DFT results

Task: estimate the GGA-PBE result for In₆PAs₄Sb (space group R3) (+1% uniaxial strain along [1-100]).
Answer: lattice parameter along the a axis 7.650 Å, cell length c 21.60 Å, mass density 5.230 g/cm³, average nearest-neighbor distance ⟨d_NN⟩ 2.660 Å, d_min(As–first shell) 2.678 Å and distance from arsenic to the furthest atom in its first coordination sphere 2.710 Å

Q: What does GGA-PBEsol give for the strontium zirconium titanium oxide Sr₂ZrTiO₆ (space group Fm3̄m)?
A: The lattice parameter along the a axis is 8.016 Å, the mass density is 5.292 g/cm³ and the average nearest-neighbor distance ⟨d_NN⟩ is 2.135 Å.